PtZn7Ni [Fmm2, #42] / DFT-r2SCAN / Debye temperature ΘD from the average sound velocity 280.5 K
zinc-blende MnTe / DFT (LDA) (remark: not the ground state) / Debye temperature ΘD from the average sound velocity 135.5 K [experiment: MnTe (hexagonal, P63/mmc): Debye temperature = 160 K]
TiSi3C4 [Amm2, #38] / DFT-PBEsol / Debye temperature ΘD from the average sound velocity 860.4 K
TiCuAl2 [P4/mmm] / DFT-PBEsol / Debye temperature ΘD from the average sound velocity 530.9 K
Sr2CdO2I2 [C2/m, #12], in the unit cell of Sr2ZnO2I2 / DFT-PBEsol / Debye temperature ΘD from the average sound velocity 208.0 K
Mn3Co4 [I4mm] / PET-OMat-S (machine-learned potential) / Debye temperature ΘD from the average sound velocity 450.5 K
Zr2CoPtSi2 [C2/m] / DFT-r2SCAN / Debye temperature ΘD from the average sound velocity 477.3 K
CdO [Fm-3m, #225] / optB88-vdW / Debye temperature ΘD from the average sound velocity 381.8 K [experiment: Debye temperature = 450 K]
Lu3In5 [Cmmm] / DFT-r2SCAN / Debye temperature ΘD from the average sound velocity 217.8 K
KIrO2 [P-3m1, #164] / DFT-r2SCAN / Debye temperature ΘD from the average sound velocity 360.1 K
Pb3ZnSSe3 [Cm], on the lattice of Pb3CdSSe3 / DFT-r2SCAN / Debye temperature ΘD from the average sound velocity 159.0 K
SnGe2 [C2221] / SevenNet-0 (machine-learned potential) / Debye temperature ΘD from the average sound velocity 130.5 K